Calculated properties

r2SCAN+rVV10 gives the band of the O-H stretch of weakly hydrogen-bonded OH bonded to Si (the higher in wavenumber of 2 such; one mode per cell) at the reacting site after the step O-MoOCl3* + NH3 → O-MoOCl2(NH2)* + HCl (earlier: MoOCl4 binds at O-H and loses Cl as HCl) on low-cristobalite SiO2(101) (single-silanol coverage: 4.9 nm⁻²) (1.6 nm² cell) (remark: not checked against measurements; the product may have lower forms) an infrared intensity I_⊥ (per cell, field perpendicular to the surface plane) of 4.0 km/mol.